HgS (No. 186) by LDA => formation energy per atom -0.3 eV per atom [experiment: HgS (phase not stated): formation enthalpy -58.2 kJ/mol (298 K)]